Calculated properties

* Co occupying Al sites at the coincidence-lattice interface of NiAl(110) against Si-terminated SiC(111) of the 3C polytype, most favorable segregation site, 1 solute per 1.16 nm², supercell with 10:14 surface cells, rotation angle 10.9°, in-plane strains in SiC of 1.4% and -0.6%: r²SCAN (remark: an idealized interface, with no sites tried inside the SiC) Voronoi volume of the Co solute 13.1 Å³